Computed values

Compound  Space group  System  measured  Method  Remark  Result
KLaTi2O6  No. 38  at 8 GPa  -  DFT (PBE)  -  volume 11.7 Å³ per atom
ferroelectric orthorhombic HfO2  -  +1.5% shear strain between [100] and [010]  -  DFT (PBE)  -  hole mass (harmonic mean over directions) 1.957 m_e
ordered Ta0.5Nb0.5As0.5P0.5  No. 8  -  -  DFT (PBEsol)  -  energy of formation -0.86 eV per atom
ZrSiSe4  No. 115  at 2 GPa  -  DFT (PBEsol)  -  density of states within about 0.2 eV of the Fermi level 0.185 states/eV per atom
SnReSe4  P3m1  at 0.5 GPa  -  DFT (PBE)  -  density of states within about 0.2 eV of the Fermi level 0.486 states/eV per atom; spin polarisation near the Fermi level 57.86 %; largest spin moment on one atom 1.038 μB
BiMnTe3  No. 12  -  -  r²SCAN+rVV10  -  net moment 0.00 μB per atom
HfWCrC3  No. 156  -  -  PET-OMat-S (machine-learned potential)  without LO-TO splitting  top optical phonon 647 cm⁻¹
NiPt  No. 166  -  NiPt (disordered, Fm-3m): saturation moment per atom = 0.25 μB (disordered, vibrating sample magnetometer)  DFT (PBE)  -  net moment 0.50 μB per atom